DFT-r2SCAN run on TaW3GeSi7 (P4mm, #99) finished: E_form = -0.28 eV/atom
SevenNet-l3i5 (machine-learned potential) run on Lu3AgO6 (P-1) finished: cell volume per atom = 13.1 Å^3/atom
r2SCAN+rVV10 run on Ca2Li2SeTeF2 (P4mm) finished: E_form = -2.59 eV/atom
DFT-r2SCAN run on Mo2Ti2S5Se3 (P3m1, #156) (remark: doubtful: it includes the strain energy of another functional's geometry) finished: E_form = -1.07 eV/atom
rev-vdW-DF2 run on AuPdBa2P2 (P-6m2, #187) (remark: without LO-TO splitting) finished: maximum zone-center phonon frequency (no LO-TO splitting) = 246 cm⁻¹
DFT-PBEsol run on ZnNaAsO4 (I-4, #82) finished: lowest optical-branch frequency at the BZ center (negative for an imaginary mode) = 130.5 cm⁻¹, mean electronic dielectric constant ε∞ = 2.857, Tr(κL)/3 at 300 K = 3.181 W m⁻¹ K⁻¹, lattice thermal conductivity perpendicular to the c axis at 300 K = 3.475 W m⁻¹ K⁻¹, average κL at 300 K (isotopically pure) = 3.189 W m⁻¹ K⁻¹, isotropically averaged refractive index n(λ → ∞) = 1.690
HISS run on VMg3O4 (Cmmm, #65) (remark: not the ground state) finished: net magnetization = 0.38 μ_B/atom
PET-OMat-S (machine-learned potential) run on zincblende BP (F-43m, #216), biaxially strained by -1% in the (110) plane finished: Tr(κL)/3 at 300 K = 454.1 W m⁻¹ K⁻¹, average κL at 300 K (isotopically pure) = 509.8 W m⁻¹ K⁻¹ [measured: unstrained BP (F-43m): thermal conductivity = 490 W/(m K)]
rVV10 run on Co3Ru3MoTi (P4mm, #99) finished: E_form = -0.12 eV/atom
DFT-PBEsol run on rock-salt CsF (Fm-3m), +1.6% uniaxial strain along [001], other dimensions held finished: calculated Eg (direct) = 5.626 eV
DFT-r2SCAN run on Pt2Cs4S2TeSe (Cm, #8), at p = 2 GPa (remark: without LO-TO splitting) finished: maximum zone-center phonon frequency (no LO-TO splitting) = 316 cm⁻¹
HISS run on AlZnPtRu (F-43m, #216) finished: second-order elastic constant C44 = 133.3 GPa, isotropic Poisson ratio (VRH) = 0.264, polycrystalline longitudinal sound velocity = 5.692 km/s, polycrystalline shear wave velocity = 3.223 km/s, Debye temperature derived from elastic moduli = 449.2 K
PET-OMAD-S (machine-learned potential) run on BaKSeBr (P4/mmm, #123) (remark: without LO-TO splitting) finished: maximum zone-center phonon frequency (no LO-TO splitting) = 121 cm⁻¹
PBEsol+DMFT run on Z-phase CrTaN, biaxially strained by +0.5% in the (100) plane finished: largest persistent d-electron local moment in the paramagnet = 0.130 Bohr magnetons, largest instantaneous d-electron local moment = 1.876 Bohr magnetons, mass enhancement factor = 1.202
DFT-PBEsol run on Cd6SSe2Te3 (P3m1, #156) finished: cell volume per atom = 30.5 Å^3/atom
DFT-PBEsol run on LaNiZnGa (R3m) finished: cell volume per atom = 19.2 Å^3/atom
N12 run on ZnMgCd4Se5Te (Cm, #8), biaxially strained by -3% in the (001) plane finished: calculated Eg (direct) = 0.694 eV
MACE-MPA-0 (machine-learned potential) run on Al3RhRu3Ti (Amm2, #38) finished: lowest optical-branch frequency at the BZ center (negative for an imaginary mode) = 145.9 cm⁻¹
LAK run on ordered In0.5Ga0.5N (R-3m, #166), biaxially strained by +1.6% in the (10-10) plane finished: E_strained − E_unstrained = 5.391 meV per atom, mean in-plane normal stress in the tension-positive convention = 4.946 GPa
BLYP run on CdRbSbBr3Cl3 (P1, #1), under uniaxial strain of +1.6% in the [100] direction finished: cell volume per atom = 39.7 Å^3/atom
DFT-r2SCAN run on ordered Mg0.8Zn0.2Se (R3m, #160), at p = 1.5 GPa (remark: without LO-TO splitting) finished: maximum zone-center phonon frequency (no LO-TO splitting) = 346 cm⁻¹
DFT-PBEsol run on Sn4PtIr (P4/mmm, #123), biaxially strained by +1.6% in the (001) plane finished: mean in-plane normal stress in the tension-positive convention = 2.842 GPa
DFT-PBEsol run on MgRh2Li (Fm-3m, #225) (remark: without LO-TO splitting) finished: maximum zone-center phonon frequency (no LO-TO splitting) = 422 cm⁻¹
MACE-MPA-0 (machine-learned potential) run on BiEu2Sb2 (Immm, #71) finished: GH = 22.65 GPa, Young's modulus (Voigt–Reuss–Hill average) = 57.98 GPa, isotropic Poisson ratio (VRH) = 0.280, polycrystalline longitudinal sound velocity = 3.074 km/s, polycrystalline shear wave velocity = 1.700 km/s, Debye temperature derived from elastic moduli = 177.5 K